With SevenNet-l3i5 (machine-learned potential), we obtain for Sc4InSiC2 [P-6m2] (remark: without LO-TO splitting) a highest zone-center phonon of 545 cm⁻¹.
With PET-OMAD-S+D3(BJ) (machine-learned potential), we obtain for AgH4MoNS4 [I-4] (remark: without LO-TO splitting) a highest zone-center phonon of 3210 cm⁻¹.
With r²SCAN, we obtain for Ca2SnTe3 [P-3m1] (remark: without LO-TO splitting) a highest zone-center phonon of 216 cm⁻¹.
With r²SCAN, we obtain for Cu3Co4Ge2 [P-3m1] (remark: without LO-TO splitting) a highest zone-center phonon of 268 cm⁻¹.